Formula; Symmetry; Theory; Result
Cu3O3F; P-1; r²SCAN; average volume per atom 10.4 Å3/atom
AgTe3I; Pmna; HSE06; "calculated direct gap E_g^dir 1.55 eV; calculated band gap including spin-orbit coupling 1.49 eV; calculated SOC-corrected minimum direct gap 1.49 eV"
Cs3CoF5; I4/mcm; r2SCAN+U; average volume per atom 22.3 Å3/atom
NiPt3B2; Pm; r²SCAN; "mean net atomic charge of Ni from Bader analysis 0.28 e; mean net atomic charge of Pt from Bader analysis -0.29 e; mean net atomic charge of B from Bader analysis 0.30 e"